DFT results

[RPA@r2SCAN] F2H8NP [F-43m] (remark: doubtful: the cell and its end members may not have kept one structure): ΔE_mix vs. P-43m H4NF and P-43m H4PF = 32.78 meV atom⁻¹